Simulation summary

We ran r2SCAN+rVV10 on HgCu2GeTe3S (space group Cm) and found that its atomic volume is 25.9 Å³ per atom.
When V3ScO9 (space group C2/c) is calculated with r2SCAN+U, the magnetization M is 0.00 Bohr magnetons per atom.
We ran r2SCAN+rVV10 on V4Ga2O9 (space group P-3c1) and found that its calculated band gap is 0.29 eV.
We ran r2SCAN+rVV10 on Dy2(CN2)NCl (space group Cmmm) (remark: 4f moments left out) and found that its magnetization M is 0.00 Bohr magnetons per atom.
When Lu31BiO64 (space group Cm) is calculated with r²SCAN, the atomic volume is 12.2 Å³ per atom.
When RuLa4Si5O18 (space group P1) is calculated with r²SCAN, the G is 38 GPa and the Young modulus is 98 GPa.
We ran PBEsol on Mg6BaGe2 (space group P4/mmm) (compare: mixture) and found that its PBEsol equilibrium volume is 23.50 Å³ per atom and its E_f (PBEsol) is -0.278 eV atom⁻¹.
We ran r2SCAN+U on TlFeB2O6 (space group R-3) and found that its magnetization M is 0.00 Bohr magnetons per atom.
We ran r2SCAN+rVV10 on Ag16Hg7TiSn8Se8S24 (space group Cm) and found that its E_f is -0.31 eV atom⁻¹.
We ran r²SCAN on interstitial Na in CsC2N5 (space group C2/c) (remark: for that concentration alone) and found that its binding energy of an extra sodium atom to the host lattice is -0.24 eV.
We ran r²SCAN on Sr3Ni2Ga3 (space group C2/m) and found that its magnetization M is 0.00 Bohr magnetons per atom.
We ran r2SCAN+rVV10 on In27Bi9Te18F (space group I-4m2) (ISPIN = 1) and found that its D_calc is 7.50 g/cm³, its cohesive energy of the solid is 2.86 eV atom⁻¹ and its density of states at the Fermi level is 0.291 per eV per atom.
When the (01-18) surface of Ni3Si4 (space group R-3m) (no spin) is calculated with r²SCAN, the E_surf is 1.56 J m-2.
We ran r2SCAN+rVV10 on Sc2YSb (space group Cmcm) and found that its atomic volume is 25.4 Å³ per atom.
We ran r²SCAN on FeMn5(111) surface (space group Cmmm) and found that its E_surf is 1.99 J m-2.
We ran the study of doping limits (r2SCAN, against HSE06's band edges) on Sc2O5Se (space group P2_1/c) and found that its n-type doping limit below the conduction band minimum is 2.04 eV and its p-type pinning energy relative to the VBM is 1.37 eV.